DFT results

We ran r2SCAN on the TaCa2N3(010) surface (space group C2/c, monoclinic) and found that its specific surface energy is 0.95 J/m^2.
When Mn3V3Si2 (space group R32, rhombohedral) is calculated with r2SCAN, the formation energy from the elements is -0.41 eV atom⁻¹.
When Sr3W2N6 (space group I4/mmm) is calculated with r²SCAN+rVV10, the crystallographic density Dx is 7.33 g cm⁻³, the energy above the convex hull of competing phases is -74 meV per atom, the cohesive energy (E_coh) is 5.78 eV atom⁻¹ and the total density of states (TDOS) at EF is 0.10 per eV per atom.
We ran r2SCAN on the (150) surface of Sr2CaP2 (space group Cmc21) and found that its specific surface energy is 0.73 J/m^2.